low-density a-InGaZnO$_{4}$ model with ρ = 4.75 g·cm⁻³, O atom (neighbours Zn at 1.83 Å (which has 3 O), In at 2.15 Å (6 O), In at 2.20 Å (6 O)), defect-free, quenched sample 8, 1 eV broadening, energy scale calibrated to ZnO's measured peak
functional: LAK with a full core hole on r2SCAN geometries
remark: such values missed their lab check; a learned potential made the glass
O K-edge absorption onset at a cross section of 0.25 Mb: 530.34 eV
O K-edge XAS intensity-weighted average energy (IWAE, 528–548 eV): 538.13 eV
X-ray absorption peak energy E$_{p}$ (O K edge, 1st of 3 peaks): 532.3 eV
O K-edge absorption peak energy (2nd of 3 peaks): 537.4 eV
O K-edge XANES peak position (peak 3 of 3): 546.6 eV